First-principles data

crystal, symmetry, system, theory, result
scheelite-type barium molybdate, -, -, "G0W0 from r2SCAN, before the exciton", one-shot GW bandgap before subtracting the exciton binding energy 6.59 eV
Ni2Ge, P63/mmc, -, r2SCAN, modulus of rigidity 51 GPa; Young modulus 142 GPa
RbGaCr2O8, "C2/m, no. 12", -, r2SCAN, net spin moment 0.00 Bohr magnetons per atom
Mn3RhIr4, "Cmmm, no. 65", transition: Curie, PBE force theorem, Weiss constant θ from force-theorem Jij -417 K; width of the magnon spectrum from force-theorem calculations 299 meV; magnon stiffness calculated with the force theorem 1583 meV Å²